First-principles data

formula, symmetry, system, theory, result
Sr2GaAlSe5, "Cmc21, orthorhombic", "N_Se defect, Wyckoff position 4a (0, 0.31, 0.29)", HSE, (+/2+) charge transition level above the VBM 0.02 eV; (+/2+) charge transition level below the CBM 2.25 eV; (0/+) charge transition level above the VBM 0.88 eV; (0/+) charge transition level below the CBM 1.38 eV; (-/0) charge transition level above the VBM 0.93 eV; (-/0) charge transition level below the CBM 1.33 eV
SrYF5, "C2/c, monoclinic", Y_Sr defect, HSE, (0/+) charge transition level above the VBM 8.36 eV; (0/+) charge transition level below the CBM 1.12 eV; (-/0) charge transition level above the VBM 8.76 eV; (-/0) charge transition level below the CBM 0.72 eV; (2-/-) charge transition level above the VBM 9.18 eV; (2-/-) charge transition level below the CBM 0.31 eV